Formula  Symmetry  Method  Average Y Bader charge [e]  Average Sc Bader charge [e]  Average Pt Bader charge [e]  Average Ga Bader charge [e]
YScPt4Ga2  P-6m2, #187  r2SCAN  1.82  1.73  -1.19  0.61